Task: estimate the HSE06 result for the (10-10) surface of RuNb₂ (#164) (3.9 Å thick) (remark: doubtful: it includes the strain energy of another functional's geometry).
Answer: surface energy 2.75 J/m²

Q: What does PBEsol give for the (010) surface of AgCd2GaSe4 (Cm) (4.2 Å film)?
A: The surface energy is 0.24 J/m².

Task: estimate the r2SCAN+SOC result for the (001) surface of In₄IrCa (#51) (22.3 Å thick) (remark: doubtful: it includes the strain energy of another functional's geometry).
Answer: surface energy 0.93 J/m²

Q: What does SCAN+rVV10 give for the (001) surface of RbBeF3 (P212121) (18.8 Å film) (remark: doubtful: it includes the strain energy of another functional's geometry)?
A: The surface energy is 0.20 J/m².

Task: estimate the PBEsol result for the (10-11) surface of Ni₆HfSi₆ (#191) (7.4 Å thick).
Answer: surface energy 1.93 J/m²

Q: What does SevenNet-0 (machine-learned potential) give for the (101) surface of Ag₂BeI₄ (#121) (16.7 Å thick)?
A: The surface energy is 0.05 J/m².

Task: estimate the HSE06 result for the (11-20) surface of Ga₄HgP₄Se (#160) (3.9 Å thick).
Answer: surface energy 0.45 J/m²

Q: What does HSE06 give for the (010) surface of IrTiGe (#62) (3.9 Å thick) (remark: doubtful: it includes the strain energy of another functional's geometry)?
A: The surface energy is 1.86 J/m².

Q: What does HSE06 give for the (10-10) surface of Zr3RhNi2Ga3 (P-62m) (12.0 Å film) (remark: doubtful: it includes the strain energy of another functional's geometry)?
A: The surface energy is 2.30 J/m².

Task: estimate the HSE06 result for the (110) surface of HfTi3Ga2 (Pmc21) (9.5 Å film) (remark: doubtful: it includes the strain energy of another functional's geometry).
Answer: surface energy 2.11 J/m²

Task: estimate the HSE06 result for the (11-20) surface of Pd₇Pt₂ (#162) (9.5 Å thick) (remark: doubtful: it includes the strain energy of another functional's geometry).
Answer: surface energy 1.58 J/m²

Task: estimate the HSE12s result for the (001) surface of CrW (#129) (6.0 Å thick) (remark: doubtful: it includes the strain energy of another functional's geometry).
Answer: surface energy 4.25 J/m²

Q: What does r2SCAN give for the (11-20) surface of Co2AgAl (P-6m2) (6.7 Å film)?
A: The surface energy is 1.47 J/m².

Task: estimate the r2SCAN result for the (100) surface of AgBS2 (P21) (13.0 Å film) (remark: doubtful: this method may have relaxed the cell to another structure than the given one).
Answer: surface energy 0.15 J/m²

Task: estimate the HSEsol result for the (101) surface of GaCuZr₄ (#124) (8.1 Å thick) (remark: doubtful: it includes the strain energy of another functional's geometry).
Answer: surface energy 1.82 J/m²

Task: estimate the HISS result for the (110) surface of Ta3WMo2 (P4/mmm) (9.0 Å film) (remark: doubtful: it includes the strain energy of another functional's geometry).
Answer: surface energy 3.19 J/m²

Task: estimate the r2SCAN result for the (100) surface of Ca₂GeP₂ (#36) (7.6 Å thick).
Answer: surface energy 0.80 J/m²

Q: What does HSE06 give for the (110) surface of AlCoFe₂ (#216) (8.0 Å thick) (remark: doubtful: it includes the strain energy of another functional's geometry)?
A: The surface energy is 1.64 J/m².

Q: What does PET-MAD-S 1.6 (machine-learned potential) give for the (110) surface of Zr5Zn (P4/mmm) (4.5 Å film)?
A: The surface energy is 1.51 J/m².

Q: What does PET-OMat-S (machine-learned potential) give for the (10-10) surface of Ag₅Au (#189) (4.3 Å thick)?
A: The surface energy is 0.84 J/m².

Task: estimate the PBEsol result for the (110) surface of Mn₂CrSi (#225) (5.9 Å thick) (remark: doubtful).
Answer: surface energy 2.90 J/m²

Q: What does r2SCAN give for the (100) surface of Mo₅NbTa₂ (#139) (9.0 Å thick)?
A: The surface energy is 2.91 J/m².

Task: estimate the PBEsol result for the (010) surface of AuSr₂N (#11) (7.8 Å thick).
Answer: surface energy 0.53 J/m²

Task: estimate the PBEsol result for the (010) surface of MnCo2 (Cmcm) (12.7 Å film).
Answer: surface energy 3.45 J/m²